compound  symmetry  theory  energy of formation [eV per atom]
LaNiIr2  R-3m, no. 166  r2SCAN meta-GGA  -0.58
K2NaInCl6  P2_1/c, no. 14  r²SCAN+rVV10  -1.98
Ca2MnCl6  Pnnm, no. 58  r²SCAN+U+rVV10  -2.35
TlPSe2S  Immm, no. 71  r²SCAN+rVV10  -0.30
Ba2AlPuS5  Cmc21  r²SCAN+rVV10  -2.08
Zr2RhAu  P4/mmm  r2SCAN meta-GGA  -0.64
DyPtP  P-6m2  r2SCAN meta-GGA  -1.53
RbZr2(AsO4)3  R-3c, no. 167  r2SCAN meta-GGA  -2.29
La3CoAg  Pnma  r2SCAN meta-GGA  -0.14
Ag2Al  Cm  r2SCAN meta-GGA  -0.04
Sc7Pd2Te2  Imm2  r2SCAN meta-GGA  -0.85
MnRh5Pt2  I4/mmm, no. 139  r2SCAN meta-GGA  -0.13
Cs2KAlP2  Ibam, no. 72  r²SCAN+rVV10  -0.67
Rb2KZrOF5  I4mm, no. 107  r2SCAN meta-GGA  -3.35
Mg3Rh3Ga2  Immm, no. 71  r2SCAN meta-GGA  -0.54
MnFe3P2  Pmc2_1, no. 26  r2SCAN meta-GGA  -0.40